Calculated properties

CdSe3Sn (C2221) was studied in r2SCAN+rVV10, where its density ρ equals 5.26 g cm⁻³ and its cohesive energy per atom equals 3.10 eV/atom.
titanium nitride bromide (P4/nmm) was studied in a fit to the RPA's screening (on r2SCAN's bands), where its reciprocal screening length equals 1.21 Å⁻¹.
CMgN3Y (R3m) was studied in DD-r2SCANH with spin-orbit coupling, where its DD-r²SCANH Eg(min. direct) − Eg(fundamental) equals 0.51 eV.
Ca3N7Ti4 (C2/m) (double counting: following, bands: r2scan, kelvin: 600, wavelength: 5000) was studied in r2SCAN+DMFT at 600 K with no U on the anions, paramagnetic, from the conductivity under 0.5 eV, where its ħω_p (DMFT, σ(ω) integrated from 0 to 0.5 eV) equals 2.63 eV.
NaNi3O6 (C2/m) was studied in r2SCAN+U, where its compression modulus equals 75 GPa.
Bi3Sr (Pm-3m) was studied in Eliashberg theory (on r2SCAN's linear response, with PBEsol's spin-orbit correction), where its clean-limit coherence length (r2SCAN, with any SOC correction) equals 45 nm, its λ × mean-squared phonon energy from r2SCAN (SOC correction included, if any) equals 46 meV² and its logarithmic average phonon frequency ω_log in r2SCAN, including any spin-orbit correction equals 4.0 meV.
the OsRuW(001) surface (Cmcm) was studied in DFT (r2SCAN), where its γ_surf equals 2.73 J/m2.
Within DFT (r2SCAN), the Ga3In2O7(10-1) surface (C2/m) is found to have a γ_surf of 0.64 J/m2.
Within phonons at Γ and the response to a field (r2SCAN+rVV10), Bi4Se3S3 (Pmc21) is found to have an AMSET input static dielectric constant ε0 of 72.7 and an effective polar-optical-phonon (POP) energy of 21 meV.
Within strained cells' stresses (r2SCAN), AgAlSi2As4 (I-4) (temperature: 600, bands: hse06, carriers: electrons, doping: 19) is found to have a longitudinal modulus M passed to AMSET of 131 GPa.
Bi3Hf6Ir6PdPt2Sb6Sc3 (Imm2) was studied in DFT (r2SCAN), where its energy above the convex hull of competing phases equals 13 meV/atom and its cohesive energy per atom equals 5.86 eV/atom.
SnGeO4 (Cmmm) was studied in DFT (r2SCAN), where its formation enthalpy equals -1.79 eV/atom.
Within perturbation theory (r2SCAN), CaPb2SnTe4 (R-3m) (temperature: 900, bands: hse06, carriers: electrons, doping: 19) is found to have an electronic dielectric constant supplied to AMSET of 15.9.
Within Boltzmann equation in PET-MAD, on a structure that the potential relaxed and DFT didn't, thallium bismuth telluride (R-3m) (temperature: 300) is found to have a relative coherence contribution to the lattice thermal conductivity at 300 K (BTE, machine-learned potential) of 14.44 %, a four-phonon scattering rate normalized to the total rate for heat-carrying phonons at 300 K (BTE with MLP force constants) of 18.3 %, a Λ at κ_cum/κL = 0.5 (MLP-based phonon BTE, 300 K) of 7.8 nm, a MLIP lattice thermal conductivity in the a direction at 300 K from the phonon BTE of 1.03 W/(m·K), a κL along b at 300 K (BTE, MLIP) of 1.03 W/(m·K) and a c-axis lattice thermal conductivity at 300 K from the Boltzmann transport equation with a machine-learned potential of 0.89 W/(m·K).
BaCdGeS4 (Fdd2) was studied in r2SCAN+rVV10, where its modulus of elasticity in shear equals 18 GPa and its Young's modulus E equals 46 GPa.
Within r2SCAN, from the optical spectrum, Ca3Li2O8Sc4 (P-3m1) is found to have a Drude plasma energy ħω_p of 2.61 eV.
BaPd (Cmcm) was studied in DFT (r2SCAN), where its volume equals 30.6 A^3/atom.
Within DFT (r2SCAN), Cs2GaORbS2 (P21/c) is found to have a density ρ of 3.96 g cm⁻³, an energy above the convex hull of competing phases of 0 meV/atom and a cohesive energy per atom of 3.46 eV/atom.
Within DFT (r2SCAN), the C3CaN6Na4(100) surface (Im-3m) is found to have an ionization potential (IP) of 3.30 eV.
the zirconium disilicide(113) surface (P42/nmc) was studied in DFT (r2SCAN), where its γ_surf equals 1.66 J/m2.
Within DFT (r2SCAN), Fe4Ni3 (P-1) is found to have a density ρ of 8.39 g cm⁻³, an energy above the convex hull of competing phases of 29 meV/atom, a cohesive energy per atom of 4.72 eV/atom and an electronic density of states at the Fermi level N(EF) of 0.69 per eV per atom.
Within r2SCAN, for the best-conducting or the mean polarisation, BaC3F (P-3m1) is found to have an energy of the lowest-lying plasmon mode for the most conducting or the mean polarization of 3.11 eV.
Within hybrid DFT (HSE06), As4Fe2IrNiTaTi3 (Pmm2) is found to have a calculated minimum vertical gap between the valence and conduction bands of 1.42 eV.
When In2Se3 (phase not stated) is measured, the formation enthalpy is -326.4 kJ/mol (298.15 K). indium(III) selenide (Cmc21) was studied in r2SCAN+rVV10, where its formation enthalpy equals -0.67 eV/atom.